Computed values

Within r2SCAN, a dilute Ni impurity in Ru2B3 in P63/mmc, No. 194 is found to have a solution energy of Ni on the Ru site of 0.86 eV, a heat of solution of nickel on the ruthenium sublattice at the solubility limit of 1.29 eV, a change in supercell volume on replacing one ruthenium atom with nickel of -2.3 Å³ and a binding energy E_bind of the Ni–vacancy pair (Ni on the Ru sublattice) of 0.32 eV.